Computed values

1. Sc5Pb3 in P63/mcm, (10-10) surface: r2SCAN+rVV10 γ_surf 1.36 J m⁻²
2. Ba2Ta15O32 in R-3: r²SCAN calculated density 9.30 g/cm^3, energy relative to competing phases -17 meV atom⁻¹, cohesive energy 7.39 eV atom⁻¹, total DOS at the Fermi energy 0.20 per eV per atom